Simulation summary

[DFT-PBEsol] IrLuF6 [R-3] (remark: without LO-TO splitting): highest phonon wavenumber at q = 0 (without LO–TO splitting) = 640 1/cm
[DD-PBE0] Ga2ZnSeSTe2 [P1]: calculated minimum direct band gap = 2.033 eV
[DFT-HSE06] GaCsSe2 [C2/c]: calculated Eg = 3.51 eV
[DFT-HSE06] GaVO4 (gallium orthovanadate) [I-4]: calculated minimum direct band gap = 5.467 eV
[DFT (LDA)] Sn2Cu2Pd [P-6m2]: D(E) averaged from about 0.2 eV below to about 0.2 eV above EF = 0.274 states/eV per atom, Hill shear modulus = 36.50 GPa, E_Hill = 99.41 GPa, elastic modulus C11 = 171.4 GPa, elastic modulus C12 = 122.1 GPa, elastic modulus C13 = 59.50 GPa
[MACE-MPA-0 (machine-learned potential)] epsilon-tetramanganese nitride, at 6 GPa (remark: without LO-TO splitting): highest phonon wavenumber at q = 0 (without LO–TO splitting) = 674 1/cm
[DFT-PBEsol] Pt5GaP [P4/mmm], on the lattice of Pt5SnP: min. optical phonon freq. at Γ (imag. as negative) = 50.92 1/cm
[DFT-HSE06] CaKCsBrI3 [Imm2]: calculated minimum direct band gap = 4.823 eV
[PBEsol+D3] LuP2O4Cl [P4/mmm]: D(E) averaged from about 0.2 eV below to about 0.2 eV above EF = 0.056 states/eV per atom
[DFT-HSE06] K2FrF3 [P-3m1], +2.4% uniaxial strain along [0001]: calculated Eg = 7.03 eV
[DFT-PBEsol] Lu2Ba2O5 [Ima2] (remark: doubtful): harmonic average of the effective mass of holes over crystal directions = 0.853 m₀
[DFT-PBEsol] Ge3C [P3m1], -1.6% biaxial strain in the (10-10) plane: D(E) averaged from about 0.2 eV below to about 0.2 eV above EF = 0.212 states/eV per atom, average Fermi velocity = 4.438 10⁵ m/s, intraband plasma frequency ωp (isotropic average) = 3.293 eV, bulk resistivity × MFP, directional mean = 27.77 10⁻¹⁶ Ω m², E(ε) − E(0) = 5.462 meV per atom, mean in-plane normal stress in the tension-positive convention = -3.280 GPa